Relaxed structures from a DFT study of Sn on Al's site in Al2SbAs (P-4m2)

They can include metastable forms and reference structures, such as a clean host or a free molecule. Learned potentials proposed many of the starting structures, and made any amorphous part.

A periodic cell (Al23As12Sb12Sn, charge +1), relaxed in r2SCAN+rVV10:
48
Lattice="-4.1789 -8.3578 -5.9181 4.1789 -8.3578 5.9181 -8.3578 4.1789 5.9181" pbc="T T T"
As -6.371 -6.269 -2.878
Al -2.136 -12.551 -1.637
Al -6.267 -8.399 -1.572
Al -2.084 -8.4 -1.569
Al -6.271 -4.138 -1.572
Al -2.087 -4.14 -1.567
Sb -4.181 -12.532 0.003
Sb -4.174 -8.352 0.01
Sb -8.366 -4.183 0.012
Sb -4.178 -4.179 0.011
Sn 0 -14.627 1.556
Al -4.181 -10.445 1.591
Al -0.009 -10.411 1.629
Al -8.346 -6.277 1.594
Al -4.175 -6.265 1.602
Al -0.017 -6.268 1.591
Al -8.315 -2.085 1.584
Al -4.178 -2.091 1.6
Al -0.002 -2.124 1.629
As -6.273 -10.446 2.941
As -2.101 -10.439 2.962
As -10.436 -6.271 2.953
As -6.263 -6.262 2.954
As -2.09 -6.268 2.961
As -10.345 -2.09 3.043
As -6.255 -2.09 2.969
As -2.093 -2.099 2.962
Al -6.229 -12.531 4.278
Al -6.221 -8.36 4.282
Al -2.092 -8.35 4.317
Al 2.038 -8.349 4.281
Al -6.259 -4.18 4.317
Al -2.09 -4.186 4.319
Al -6.264 -0.001 4.316
Sb -8.358 -8.231 5.828
Sb -8.361 4.05 5.825
Sb -4.174 -8.355 5.923
Sb -0.005 -8.367 5.922
Sb -8.341 -4.176 5.921
Sb -4.175 -4.178 5.915
Sb -8.344 -0.002 5.923
Sb -4.184 0 5.921
Al -4.183 -6.261 7.503
Al -0.042 -6.271 7.491
Al -4.184 -2.093 7.5
As -6.265 -6.271 8.871
As -2.104 -6.276 8.874
As -6.274 -2.092 8.852

A periodic cell (Al23As12Sb12Sn, charge -1), relaxed in r2SCAN+rVV10:
48
Lattice="-4.1789 -8.3578 -5.9181 4.1789 -8.3578 5.9181 -8.3578 4.1789 5.9181" pbc="T T T"
Sn -4.152 -6.294 -4.012
As -6.701 -6.269 -2.919
Al -2.072 -12.54 -1.606
Al -6.345 -8.337 -1.631
Al -1.967 -8.324 -1.572
Al -6.362 -4.194 -1.635
Al -1.985 -4.185 -1.569
Sb -4.176 -8.323 -0.104
Sb -4.182 -4.195 -0.108
Sb -8.361 -8.365 0.037
Sb -8.369 -4.142 0.027
Al -4.206 -10.425 1.505
Al -4.177 -6.254 1.53
Al -4.067 -2.105 1.514
Al -0.022 -10.497 1.601
Al 0.019 -6.267 1.591
Al -8.32 -6.249 1.596
Al -8.116 -2.057 1.589
Al 0.098 -2.044 1.604
As -2.145 -10.459 2.906
As -6.26 -10.446 2.924
As -6.225 -6.259 2.949
As -2.095 -6.258 2.912
As -6.069 -2.092 2.947
As -2.022 -2.065 2.912
As 2.036 -10.479 2.974
As -10.381 -6.231 2.991
As -9.974 -2.068 3.082
Al -6.261 -12.524 4.299
Al -6.252 -8.373 4.298
Al -2.105 -8.361 4.257
Al 2.088 -8.359 4.303
Al -6.223 -4.17 4.307
Al -2.082 -4.157 4.267
Al -6.242 -0.009 4.31
Sb -8.341 -8.372 5.885
Sb -4.161 -8.354 5.893
Sb -0.023 -8.358 5.861
Sb -4.148 -4.189 5.912
Sb -0.012 -4.19 5.876
Sb -8.281 -4.208 5.968
Sb -8.291 0.026 5.967
Al -4.278 -6.28 7.506
Al -0.242 -6.283 7.458
Al -4.189 -2.106 7.512
As -2.235 -6.279 8.883
As -6.262 -2.093 8.882
Sb -4.17 -4.185 11.784

A periodic cell (Al23As12Sb12Sn, charge -1, atomic moments summing to 0.7 μB), relaxed in r2SCAN+rVV10 with forces of up to 0.11 eV/Å left:
48
Lattice="-4.1789 -8.3578 -5.9181 4.1789 -8.3578 5.9181 -8.3578 4.1789 5.9181" pbc="T T T"
As -6.524 -6.254 -2.857
Al -2.116 -12.536 -1.638
Al -6.31 -8.373 -1.603
Al -2.038 -8.372 -1.577
Al -6.335 -4.145 -1.591
Al -2.05 -4.146 -1.566
Sb -4.182 -8.345 -0.041
Sb -8.383 -4.158 0.044
Sb -4.194 -4.181 -0.037
Al -4.201 -10.432 1.567
Al -0.02 -10.447 1.617
Al -8.338 -6.271 1.602
Al -4.176 -6.264 1.565
Al -0.01 -6.277 1.599
Al -8.243 -2.069 1.62
Al -4.137 -2.096 1.571
Al 0.033 -2.101 1.616
Sn 0.012 -14.654 1.687
As 2.059 -10.461 2.949
As -6.276 -10.447 2.944
As -2.123 -10.441 2.943
As -6.243 -6.267 2.945
As -2.099 -6.266 2.944
As -2.066 -2.086 2.944
As -10.424 -6.257 2.958
As 2.076 -6.274 2.954
As -6.174 -2.093 2.97
As -10.186 -2.073 3.099
Al -6.239 -12.544 4.281
Al -6.245 -8.357 4.29
Al -2.099 -8.351 4.294
Al 2.048 -8.368 4.274
Al -6.25 -4.185 4.312
Al -2.085 -4.176 4.293
Al -6.261 -0.004 4.316
Sb -8.361 -8.273 5.844
Sb -4.173 -8.36 5.917
Sb -0.012 -8.359 5.907
Sb -8.323 -4.19 5.943
Sb -4.164 -4.179 5.916
Sb -0.007 -4.176 5.91
Sb -8.33 -0.003 5.95
Sb -4.187 -0.01 5.942
Al -4.226 -6.269 7.506
Al -0.113 -6.269 7.493
Al -4.197 -2.098 7.523
As -2.155 -6.282 8.871
Sb -4.183 -4.3 11.732

A periodic cell (Al23As12Sb12Sn, atomic moments summing to 0.4 μB), relaxed in r2SCAN+rVV10:
48
Lattice="-4.1789 -8.3578 -5.9181 4.1789 -8.3578 5.9181 -8.3578 4.1789 5.9181" pbc="T T T"
As -6.509 -6.27 -2.881
Al -2.113 -12.545 -1.625
Al -6.297 -8.376 -1.581
Al -2.037 -8.371 -1.564
Al -6.304 -4.161 -1.583
Al -2.046 -4.162 -1.564
Sb -8.365 -8.362 0.023
Sb -4.172 -8.342 -0.026
Sb -8.367 -4.163 0.023
Sb -4.175 -4.179 -0.029
Al -0.02 -10.456 1.612
Al -4.188 -10.439 1.565
Al -8.34 -6.263 1.598
Al -4.17 -6.256 1.577
Al -0.002 -6.27 1.595
Al -8.231 -2.074 1.596
Al -4.124 -2.095 1.577
Al 0.037 -2.086 1.61
Sn 0.009 -14.632 1.685
As -6.267 -10.449 2.94
As -2.114 -10.451 2.95
As 2.058 -10.469 2.962
As -10.423 -6.252 2.969
As -6.245 -6.257 2.952
As -2.09 -6.266 2.952
As -6.174 -2.092 2.966
As -2.053 -2.085 2.953
As -10.192 -2.086 3.061
Al -6.238 -12.534 4.287
Al -6.232 -8.363 4.286
Al -2.096 -8.357 4.305
Al 2.057 -8.358 4.289
Al -6.244 -4.177 4.319
Al -2.084 -4.176 4.309
Al -6.256 -0.005 4.318
Sb -8.352 -8.29 5.835
Sb -4.172 -8.356 5.916
Sb -0.007 -8.367 5.901
Sb -8.319 -4.19 5.945
Sb -4.165 -4.187 5.921
Sb -0.003 -4.185 5.911
Sb -8.324 0.005 5.943
Al -4.226 -6.273 7.514
Al -0.117 -6.282 7.486
Al -4.187 -2.101 7.509
As -2.155 -6.282 8.879
As -6.27 -2.094 8.871
Sb -4.178 -4.255 11.745

A periodic cell (Al47As24Sb24Sn, atomic moments summing to 0.5 μB), relaxed in r2SCAN+rVV10:
96
Lattice="0 8.3578 11.8363 8.3578 -12.5367 0 8.3578 12.5367 0" pbc="T T T"
Sb 4.175 -4.173 0.001
Sb 8.358 -4.168 0.011
Sb 12.538 -4.174 0.002
Sb 8.359 0.007 0.009
Sb 4.19 4.181 -0.001
Sb 8.355 8.353 0.003
Al 8.36 -6.258 1.6
Al 4.189 -2.086 1.593
Al 8.361 -2.08 1.602
Al 12.538 -2.087 1.595
Al 4.288 2.091 1.588
Al 8.362 2.094 1.588
Al 12.438 2.09 1.589
Al 4.187 6.271 1.591
Al 8.359 6.263 1.592
Al 12.533 6.271 1.588
Al 8.365 10.435 1.605
Sn 8.357 -10.466 1.698
As 6.264 -6.268 2.956
As 10.454 -6.265 2.955
As 6.27 -2.088 2.967
As 10.45 -2.088 2.965
As 6.324 2.086 2.972
As 10.395 2.087 2.969
As 6.272 6.27 2.96
As 10.446 6.27 2.958
As 6.268 10.454 2.961
As 10.457 10.457 2.963
As 2.359 2.105 3.089
As 14.356 2.096 3.105
Al 6.266 -4.181 4.325
Al 10.45 -4.18 4.325
Al 6.281 -0.003 4.332
Al 10.441 -0.002 4.327
Al 6.28 4.18 4.321
Al 10.433 4.18 4.319
Al 6.268 8.359 4.321
Al 10.445 8.36 4.321
Al 2.142 -0.012 4.355
Al 14.581 -0.021 4.358
Al 2.141 4.213 4.353
Al 14.581 4.211 4.357
Sb 8.361 -8.358 5.893
Sb 8.357 -4.183 5.919
Sb 8.361 -0.002 5.935
Sb 4.212 4.198 5.942
Sb 8.356 4.185 5.931
Sb 12.501 4.197 5.936
Sb 4.181 8.354 5.919
Sb 8.355 8.364 5.918
Sb 12.531 8.356 5.917
Sb 8.361 12.554 5.892
Sb 4.21 -0.012 5.955
Sb 12.509 -0.013 5.951
Al 8.36 -6.276 7.505
Al 8.361 -2.098 7.516
Al 4.178 2.1 7.514
Al 8.362 2.092 7.522
Al 12.545 2.098 7.509
Al 4.21 6.275 7.527
Al 8.361 6.277 7.518
Al 12.511 6.273 7.522
Al 4.174 10.433 7.524
Al 12.544 10.433 7.525
Al 8.361 10.462 7.496
Al 8.363 14.635 7.499
As 6.273 -2.099 8.882
As 10.446 -2.101 8.885
As 6.261 2.103 8.878
As 10.46 2.098 8.878
As 14.613 6.249 8.858
As 2.103 6.256 8.861
As 6.285 6.281 8.895
As 10.434 6.278 8.895
As 6.275 10.453 8.871
As 10.443 10.451 8.875
As 6.277 14.631 8.868
As 10.444 14.633 8.873
Al 6.241 -0.001 10.218
Al 10.476 -0.004 10.221
Al 2.089 4.18 10.239
Al 6.27 4.186 10.248
Al 10.447 4.182 10.247
Al 14.625 4.176 10.238
Al 2.115 8.344 10.216
Al 14.602 8.34 10.209
Al 6.281 8.368 10.241
Al 10.439 8.363 10.243
Al 6.271 12.544 10.227
Al 10.441 12.544 10.232
Sb 8.355 20.795 11.742
Sb 8.358 0.076 11.759
Sb 4.186 8.36 11.833
Sb 12.533 8.356 11.834
Sb 8.353 12.538 11.83
Sb 12.525 12.538 11.835

A periodic cell (Al47As24Sb24Sn, charge +1), relaxed in r2SCAN+rVV10:
96
Lattice="0 8.3578 11.8363 8.3578 -12.5367 0 8.3578 12.5367 0" pbc="T T T"
Sb 4.179 -4.179 0.001
Sb 12.536 -4.179 0.001
Sb 4.184 -0.004 0.002
Sb 12.531 -0.003 0.003
Sb 4.184 4.183 0.001
Sb 12.528 4.183 0
Sn 8.358 -10.447 1.545
Al 8.357 -6.214 1.632
Al 4.185 -2.094 1.596
Al 8.357 -2.083 1.595
Al 12.53 -2.094 1.597
Al 4.225 2.09 1.58
Al 8.357 2.09 1.591
Al 12.49 2.091 1.58
Al 4.186 6.273 1.596
Al 8.357 6.261 1.596
Al 12.528 6.272 1.596
Al 8.358 10.39 1.633
As 6.259 -6.258 2.961
As 10.454 -6.258 2.961
As 6.269 -2.088 2.958
As 10.444 -2.088 2.959
As 2.186 2.089 3.04
As 6.282 2.089 2.967
As 10.432 2.089 2.967
As 14.53 2.089 3.039
As 6.269 6.266 2.958
As 10.444 6.266 2.958
As 6.26 10.437 2.963
As 10.454 10.437 2.963
Al 6.264 -4.169 4.328
Al 10.447 -4.169 4.328
Al 6.271 -0.004 4.322
Al 10.443 -0.004 4.321
Al 6.275 4.181 4.321
Al 10.44 4.181 4.32
Al 6.269 8.347 4.329
Al 10.443 8.346 4.33
Al 2.096 -0.044 4.357
Al 14.618 -0.044 4.356
Al 2.094 4.223 4.353
Al 14.618 4.223 4.353
Sb 8.355 -4.179 5.916
Sb 4.193 0.001 5.928
Sb 8.358 0.001 5.915
Sb 12.522 0 5.928
Sb 4.192 4.177 5.92
Sb 8.358 4.181 5.918
Sb 12.522 4.179 5.921
Sb 4.179 8.352 5.917
Sb 8.356 8.356 5.921
Sb 12.533 8.352 5.917
Sb 8.357 12.536 5.927
Sb 8.356 16.714 5.924
Al 8.358 -6.263 7.512
Al 8.357 -2.088 7.503
Al 4.171 2.093 7.516
Al 8.358 2.091 7.506
Al 12.545 2.094 7.515
Al 4.189 6.267 7.513
Al 8.357 6.267 7.516
Al 12.526 6.267 7.514
Al 4.188 10.44 7.511
Al 8.357 10.441 7.518
Al 12.527 10.441 7.511
Al 8.358 14.627 7.521
As 6.267 -2.092 8.866
As 10.447 -2.091 8.866
As 6.265 2.099 8.867
As 10.449 2.098 8.867
As 2.093 6.259 8.867
As 6.27 6.269 8.88
As 10.443 6.269 8.88
As 14.621 6.259 8.867
As 6.269 10.447 8.879
As 10.445 10.446 8.879
As 6.27 14.627 8.879
As 10.444 14.627 8.88
Al 6.22 0.001 10.203
Al 10.49 0.002 10.204
Al 2.094 4.178 10.242
Al 6.262 4.182 10.241
Al 10.452 4.181 10.241
Al 14.62 4.177 10.242
Al 2.133 8.354 10.206
Al 6.272 8.357 10.238
Al 10.442 8.357 10.238
Al 14.58 8.354 10.206
Al 6.272 12.536 10.237
Al 10.44 12.536 10.237
Sb 8.355 0.146 11.747
Sb 8.357 20.747 11.75
Sb 8.358 4.192 11.827
Sb 8.357 8.359 11.834
Sb 8.357 12.536 11.834
Sb 8.358 16.698 11.827

A periodic cell (Al47As24Sb24Sn, atomic moments summing to 0.4 μB), relaxed in r2SCAN+rVV10:
96
Lattice="0 8.3578 11.8363 8.3578 -12.5367 0 8.3578 12.5367 0" pbc="T T T"
Sb 4.179 -4.175 0.004
Sb 8.359 -4.174 0.005
Sb 12.541 -4.176 0.002
Sb 4.187 0.006 0.002
Sb 8.358 0.005 0.006
Sb 12.531 0.008 0.001
Al 8.359 -6.257 1.608
Al 4.189 -2.083 1.597
Al 8.362 -2.083 1.6
Al 12.533 -2.083 1.594
Al 4.287 2.094 1.592
Al 8.359 2.093 1.595
Al 12.434 2.094 1.592
Al 4.186 6.268 1.591
Al 8.358 6.263 1.591
Al 12.532 6.267 1.592
Al 8.359 10.429 1.611
Sn 8.358 -10.456 1.696
As 6.263 -6.268 2.957
As 10.455 -6.268 2.957
As 6.273 -2.087 2.965
As 10.449 -2.087 2.965
As 6.322 2.09 2.976
As 10.396 2.09 2.974
As 6.272 6.269 2.958
As 10.444 6.272 2.957
As 6.262 10.454 2.961
As 10.456 10.455 2.958
As 2.344 2.094 3.073
As 14.374 2.093 3.074
Al 6.266 -4.179 4.324
Al 10.448 -4.179 4.324
Al 6.277 -0.001 4.331
Al 10.442 0 4.33
Al 2.134 4.205 4.349
Al 6.281 4.182 4.324
Al 10.438 4.184 4.32
Al 14.582 4.204 4.349
Al 6.271 8.359 4.321
Al 10.447 8.361 4.321
Al 2.139 -0.016 4.354
Al 14.584 -0.016 4.355
Sb 8.358 -8.365 5.888
Sb 8.357 -4.18 5.918
Sb 8.36 -0.001 5.929
Sb 4.21 4.196 5.938
Sb 8.362 4.186 5.926
Sb 12.507 4.196 5.937
Sb 4.182 8.353 5.916
Sb 8.36 8.364 5.917
Sb 12.534 8.353 5.919
Sb 8.363 12.553 5.891
Sb 4.208 -0.009 5.952
Sb 12.512 -0.013 5.953
Al 8.361 -6.279 7.501
Al 8.359 -2.093 7.516
Al 4.182 2.101 7.518
Al 8.36 2.093 7.519
Al 12.539 2.1 7.516
Al 4.203 6.273 7.527
Al 8.359 6.276 7.518
Al 12.515 6.272 7.527
Al 4.176 10.433 7.528
Al 12.542 10.435 7.526
Al 8.361 10.463 7.5
Al 8.361 14.633 7.503
As 6.272 -2.102 8.879
As 10.444 -2.1 8.88
As 6.267 2.098 8.881
As 10.453 2.098 8.88
As 2.098 6.258 8.864
As 6.281 6.278 8.891
As 10.436 6.278 8.891
As 14.621 6.26 8.861
As 6.276 10.451 8.873
As 10.444 10.45 8.875
As 6.274 14.633 8.868
As 10.445 14.632 8.87
Al 6.241 -0.005 10.221
Al 10.475 -0.004 10.221
Al 2.093 4.179 10.239
Al 6.269 4.184 10.247
Al 10.449 4.184 10.247
Al 14.625 4.181 10.236
Al 2.116 8.348 10.221
Al 14.602 8.346 10.222
Al 6.277 8.366 10.244
Al 10.439 8.364 10.245
Al 6.275 12.545 10.228
Al 10.442 12.544 10.231
Sb 8.357 0.075 11.761
Sb 4.193 12.535 11.831
Sb 8.358 12.536 11.829
Sb 12.526 12.535 11.832
Sb 8.358 16.709 11.833
Sb 8.36 20.801 11.761

A periodic cell (Al23As12Sb12Sn, charge +1), relaxed in HSE06:
48
Lattice="-4.1789 -8.3578 -5.9181 4.1789 -8.3578 5.9181 -8.3578 4.1789 5.9181" pbc="T T T"
As -6.361 -6.268 -2.885
Al -2.135 -12.547 -1.631
Al -6.271 -8.397 -1.567
Al -2.083 -8.398 -1.565
Al -6.272 -4.14 -1.567
Al -2.088 -4.141 -1.564
Sb -4.176 -8.353 0.007
Sb -8.366 -4.18 0.012
Sb -4.179 -4.178 0.01
Sn 0 -14.626 1.561
Al -4.18 -10.445 1.586
Al -0.011 -10.412 1.62
Al -8.349 -6.274 1.59
Al -4.173 -6.265 1.594
Al -0.013 -6.269 1.59
Al -8.315 -2.085 1.58
Al -4.175 -2.09 1.595
Al -0.002 -2.124 1.619
As -6.271 -10.447 2.946
As -2.1 -10.442 2.962
As -10.44 -6.269 2.952
As -6.261 -6.262 2.951
As -2.089 -6.269 2.961
As -10.354 -2.09 3.037
As -6.253 -2.09 2.966
As -2.089 -2.096 2.962
Al -6.229 -12.534 4.284
Al -6.224 -8.358 4.287
Al -2.092 -8.351 4.321
Al 2.042 -8.352 4.287
Al -6.258 -4.181 4.32
Al -2.09 -4.186 4.321
Al -6.264 -0.001 4.319
Sb -8.36 -8.243 5.832
Sb -8.36 4.064 5.832
Sb -4.175 -8.355 5.923
Sb -0.004 -8.364 5.921
Sb -8.341 -4.175 5.922
Sb -4.174 -4.179 5.915
Sb -0.003 -4.176 5.92
Sb -8.345 -0.006 5.922
Sb -4.186 -0.003 5.925
Al -4.186 -6.261 7.501
Al -0.041 -6.271 7.485
Al -4.184 -2.095 7.5
As -6.271 -6.271 8.871
As -2.102 -6.276 8.871
As -6.272 -2.092 8.861

A periodic cell (Al23As12Sb12Sn, net moment 1 μB), relaxed in HSE06:
48
Lattice="-4.1789 -8.3578 -5.9181 4.1789 -8.3578 5.9181 -8.3578 4.1789 5.9181" pbc="T T T"
As -6.539 -6.268 -2.883
Al -2.115 -12.545 -1.62
Al -6.312 -8.371 -1.586
Al -2.034 -8.363 -1.564
Al -6.325 -4.162 -1.588
Al -2.045 -4.165 -1.563
Sb -4.179 -8.34 -0.039
Sb -8.378 -4.162 0.027
Sb -4.186 -4.184 -0.042
Al -4.199 -10.437 1.55
Al -0.025 -10.46 1.605
Al -8.34 -6.263 1.599
Al -4.179 -6.259 1.567
Al -0.004 -6.272 1.59
Al -8.225 -2.07 1.593
Al -4.123 -2.099 1.563
Al 0.042 -2.084 1.608
Sn 0.002 -14.645 1.714
As -2.126 -10.45 2.938
As -6.274 -10.447 2.934
As -2.096 -6.266 2.94
As -2.056 -2.083 2.942
As 2.05 -10.469 2.962
As -10.42 -6.25 2.973
As -6.247 -6.262 2.955
As 2.081 -6.274 2.953
As -6.168 -2.093 2.96
As -10.175 -2.082 3.063
Al -6.249 -12.528 4.292
Al -6.238 -8.368 4.294
Al -2.103 -8.357 4.296
Al 2.051 -8.358 4.294
Al -6.243 -4.177 4.318
Al -2.091 -4.175 4.299
Al -6.258 -0.006 4.319
Sb -8.356 -8.305 5.846
Sb -4.173 -8.354 5.913
Sb -0.02 -8.365 5.897
Sb -8.318 -4.193 5.943
Sb -4.166 -4.186 5.918
Sb -0.013 -4.185 5.903
Sb -8.326 0.006 5.946
Sb -4.191 -0.005 5.945
Al -4.237 -6.271 7.509
Al -0.139 -6.279 7.481
Al -4.196 -2.102 7.507
As -2.171 -6.278 8.881
Sb -4.184 -4.247 11.756

A periodic cell (Al23As12Sb12Sn, charge -1, net moment 2 μB), relaxed in HSE06:
48
Lattice="-4.1789 -8.3578 -5.9181 4.1789 -8.3578 5.9181 -8.3578 4.1789 5.9181" pbc="T T T"
As -6.533 -6.257 -2.861
Al -2.116 -12.535 -1.634
Al -6.31 -8.368 -1.592
Al -2.036 -8.366 -1.575
Al -6.329 -4.152 -1.586
Al -2.047 -4.15 -1.565
Sb -4.178 -8.342 -0.039
Sb -8.38 -4.156 0.039
Sb -4.187 -4.183 -0.036
Al -0.02 -10.45 1.607
Al -4.197 -10.432 1.562
Al -8.343 -6.267 1.599
Al -4.176 -6.263 1.568
Al -0.008 -6.275 1.592
Al -8.242 -2.071 1.614
Al -4.134 -2.097 1.569
Al 0.031 -2.096 1.608
Sn 0.006 -14.661 1.686
As 2.058 -10.463 2.948
As -6.273 -10.448 2.944
As -2.12 -10.445 2.944
As -6.248 -6.267 2.947
As -2.095 -6.266 2.943
As -2.064 -2.082 2.947
As -10.428 -6.253 2.96
As 2.075 -6.275 2.958
As -6.175 -2.093 2.969
As -10.183 -2.071 3.091
Al -6.24 -12.543 4.287
Al -6.245 -8.358 4.294
Al -2.098 -8.352 4.297
Al 2.048 -8.37 4.281
Al -6.25 -4.184 4.317
Al -2.087 -4.175 4.296
Al -6.26 -0.003 4.321
Sb -8.363 -8.28 5.843
Sb -4.174 -8.362 5.917
Sb -0.013 -8.36 5.905
Sb -8.323 -4.191 5.942
Sb -4.166 -4.178 5.917
Sb -0.009 -4.177 5.906
Sb -8.33 0.001 5.949
Sb -4.19 -0.009 5.946
Al -4.226 -6.269 7.502
Al -0.117 -6.27 7.488
Al -4.198 -2.098 7.522
As -2.157 -6.281 8.871
Sb -4.184 -4.292 11.732

A periodic cell (Al23As12Sb12Sn, charge -1), relaxed in HSE06:
48
Lattice="-4.1789 -8.3578 -5.9181 4.1789 -8.3578 5.9181 -8.3578 4.1789 5.9181" pbc="T T T"
Sn -4.179 -6.295 -3.999
As -6.726 -6.273 -2.896
Al -2.091 -12.542 -1.603
Al -6.351 -8.337 -1.609
Al -1.989 -8.319 -1.575
Al -6.369 -4.197 -1.618
Al -2 -4.194 -1.571
Sb -4.182 -8.313 -0.088
Sb -4.187 -4.207 -0.098
Sb -8.373 -8.366 0.046
Sb -8.38 -4.143 0.038
Al -4.211 -10.422 1.511
Al -4.185 -6.253 1.549
Al -4.066 -2.113 1.523
Al -0.039 -10.511 1.588
Al 0 -6.27 1.581
Al -8.336 -6.249 1.6
Al -8.12 -2.059 1.598
Al 0.078 -2.032 1.597
As -2.15 -10.462 2.914
As -6.271 -10.45 2.923
As -2.1 -6.259 2.929
As -2.026 -2.067 2.928
As 2.012 -10.487 2.97
As -6.24 -6.261 2.963
As 2.072 -6.275 2.963
As -10.403 -6.23 2.992
As -6.069 -2.093 2.954
As -9.986 -2.07 3.072
Al -6.272 -12.526 4.308
Al -6.265 -8.38 4.31
Al -2.11 -8.366 4.278
Al 2.069 -8.364 4.305
Al -6.239 -4.17 4.321
Al -2.091 -4.159 4.291
Al -6.256 -0.011 4.321
Sb -8.359 -8.392 5.885
Sb -4.171 -8.358 5.902
Sb -0.03 -8.362 5.879
Sb -4.163 -4.19 5.923
Sb -0.022 -4.193 5.893
Sb -8.306 -4.215 5.966
Sb -8.312 0.031 5.971
Al -4.297 -6.286 7.51
Al -0.251 -6.287 7.473
Al -4.207 -2.107 7.516
As -2.254 -6.282 8.888
Sb -4.189 -4.173 11.782

A periodic cell (Al23As12Sb12Sn, charge +1), relaxed in DD-RSH-CAM:
48
Lattice="-4.1789 -8.3578 -5.9181 4.1789 -8.3578 5.9181 -8.3578 4.1789 5.9181" pbc="T T T"
As -6.371 -6.269 -2.877
Al -2.135 -12.551 -1.629
Al -6.268 -8.399 -1.563
Al -2.083 -8.399 -1.56
Al -6.27 -4.138 -1.564
Al -2.086 -4.14 -1.559
Sb -4.18 -12.532 0.001
Sb -4.174 -8.352 0.009
Sb -8.366 -4.183 0.012
Sb -4.177 -4.178 0.01
Sn -0.001 -14.627 1.548
Al -4.181 -10.445 1.582
Al -0.01 -10.411 1.621
Al -8.346 -6.277 1.587
Al -4.175 -6.265 1.592
Al -0.018 -6.268 1.583
Al -8.316 -2.085 1.576
Al -4.177 -2.091 1.592
Al -0.002 -2.125 1.622
As -6.272 -10.446 2.941
As -2.101 -10.439 2.964
As -10.436 -6.271 2.954
As -6.261 -6.262 2.955
As -2.091 -6.269 2.961
As -10.346 -2.091 3.043
As -6.255 -2.091 2.969
As -2.092 -2.098 2.964
Al -6.228 -12.531 4.287
Al -6.222 -8.36 4.289
Al -2.092 -8.35 4.326
Al 2.039 -8.349 4.289
Al -6.258 -4.18 4.325
Al -2.09 -4.187 4.327
Al -6.265 -0.001 4.322
Sb -8.357 -8.231 5.827
Sb -8.361 4.05 5.825
Sb -4.176 -8.354 5.923
Sb -0.005 -8.367 5.92
Sb -8.34 -4.176 5.921
Sb -4.176 -4.179 5.916
Sb -8.343 -0.001 5.922
Sb -4.186 0 5.921
Al -4.183 -6.261 7.497
Al -0.042 -6.271 7.481
Al -4.184 -2.093 7.493
As -6.266 -6.271 8.872
As -2.103 -6.275 8.874
As -6.275 -2.093 8.852

A periodic cell (Al23As12Sb12Sn, net moment 1 μB), relaxed in DD-RSH-CAM:
48
Lattice="-4.1789 -8.3578 -5.9181 4.1789 -8.3578 5.9181 -8.3578 4.1789 5.9181" pbc="T T T"
As -6.532 -6.268 -2.884
Al -2.116 -12.547 -1.62
Al -6.31 -8.373 -1.587
Al -2.036 -8.364 -1.564
Al -6.323 -4.16 -1.59
Al -2.047 -4.164 -1.563
Sb -4.18 -8.338 -0.038
Sb -8.378 -4.163 0.027
Sb -4.187 -4.186 -0.042
Al -4.2 -10.436 1.55
Al -0.025 -10.458 1.608
Al -8.339 -6.264 1.6
Al -4.18 -6.259 1.57
Al -0.005 -6.272 1.59
Al -8.227 -2.07 1.593
Al -4.124 -2.1 1.563
Al 0.043 -2.085 1.611
Sn 0.002 -14.644 1.711
As -6.275 -10.447 2.933
As -2.128 -10.45 2.937
As -2.096 -6.266 2.94
As -2.057 -2.083 2.941
As 2.051 -10.468 2.963
As -10.417 -6.251 2.975
As -6.248 -6.262 2.957
As 2.082 -6.274 2.952
As -6.17 -2.093 2.959
As -10.182 -2.083 3.061
Al -6.248 -12.527 4.291
Al -6.236 -8.369 4.293
Al -2.103 -8.357 4.295
Al 2.05 -8.357 4.294
Al -6.242 -4.177 4.317
Al -2.091 -4.175 4.298
Al -6.258 -0.006 4.317
Sb -8.355 -8.302 5.847
Sb -4.172 -8.353 5.914
Sb -0.02 -8.365 5.898
Sb -8.317 -4.193 5.942
Sb -4.165 -4.186 5.918
Sb -0.013 -4.185 5.903
Sb -8.326 0.006 5.945
Sb -4.191 -0.004 5.944
Al -4.236 -6.27 7.511
Al -0.137 -6.279 7.481
Al -4.197 -2.102 7.507
As -2.168 -6.278 8.882
Sb -4.184 -4.249 11.757

A periodic cell (Al23As12Sb12Sn, charge -1, net moment 2 μB), relaxed in DD-RSH-CAM:
48
Lattice="-4.1789 -8.3578 -5.9181 4.1789 -8.3578 5.9181 -8.3578 4.1789 5.9181" pbc="T T T"
As -6.525 -6.254 -2.857
Al -2.116 -12.536 -1.63
Al -6.311 -8.373 -1.594
Al -2.037 -8.372 -1.568
Al -6.334 -4.145 -1.583
Al -2.049 -4.147 -1.558
Sb -4.182 -8.346 -0.043
Sb -8.383 -4.158 0.044
Sb -4.194 -4.181 -0.038
Al -4.201 -10.432 1.559
Al -0.021 -10.448 1.609
Al -8.339 -6.271 1.596
Al -4.176 -6.264 1.555
Al -0.011 -6.277 1.591
Al -8.243 -2.069 1.613
Al -4.136 -2.096 1.563
Al 0.033 -2.102 1.608
Sn 0.011 -14.654 1.679
As 2.058 -10.461 2.95
As -6.275 -10.448 2.944
As -2.123 -10.44 2.945
As -6.242 -6.266 2.945
As -2.1 -6.266 2.944
As -2.066 -2.086 2.946
As -10.425 -6.257 2.96
As 2.075 -6.274 2.954
As -6.174 -2.094 2.97
As -10.187 -2.073 3.099
Al -6.238 -12.544 4.289
Al -6.246 -8.357 4.297
Al -2.099 -8.351 4.302
Al 2.049 -8.368 4.283
Al -6.249 -4.185 4.32
Al -2.085 -4.176 4.301
Al -6.262 -0.004 4.323
Sb -8.361 -8.273 5.843
Sb -4.176 -8.36 5.917
Sb -0.011 -8.359 5.905
Sb -8.322 -4.191 5.942
Sb -4.164 -4.179 5.917
Sb -0.006 -4.176 5.908
Sb -8.329 -0.002 5.949
Sb -4.189 -0.01 5.942
Al -4.226 -6.269 7.5
Al -0.112 -6.269 7.484
Al -4.198 -2.098 7.516
As -2.153 -6.281 8.871
Sb -4.182 -4.3 11.731
